Sn single atom + V_S(top) + V_S(bottom), same column, in free-standing 1H-NbS2 monolayer by r²SCAN+rVV10 on rev-vdW-DF2 geometries (remark: this method missed its lab check; noisy, as this method makes the sheet falsely magnetic) => transition-state energy for penetration relative to the free atom -1.82 eV, transition-state energy of through-layer migration, adatom on the pristine layer as reference 2.02 eV
lone gold adatom on suspended monolayer 1H-MoS2 with one oxygen dopant replacing an S atom of the upper face by HSE06+rVV10 on r²SCAN+rVV10 geometries (remark: the same calculation in r2SCAN+rVV10 missed its lab check) => E_sheet + E_free atom − E_sheet+atom at the most stable site 0.80 eV, transition-state energy for penetration relative to the free atom 4.48 eV, energy relative to an adatom on the pristine sheet at its deepest site 0.00 eV, transition-state energy of through-layer migration, adatom on the pristine layer as reference 5.28 eV
orthorhombic Pca2_1 Hf0.5Zr0.5O2 with La and Si on 6.25% and 3.12% of the cation sites and compensating V_O on 1.56% of the O sites, unstressed, one Zr15Hf14La2SiO63 SQS, uniform polarization inversion, SA-type oxygen displacement across the cation planes, Pbcm structure on the path by GGA-PBEsol (remark: the same calculation in r2SCAN+rVV10 missed its lab check; includes an atom's hop to another site; real films switch at far lower fields) => intrinsic coercive field from the maximum slope of the switching path, forward 13.2 MV/cm, intrinsic coercive field for backward switching, from the steepest slope of the energy path 31.7 MV/cm
the gas-phase reaction [LiF]2 → 2 LiF by ωB97M(2)//PBE0-D3(BJ) => 298 K dissociation enthalpy 250.6 kJ/mol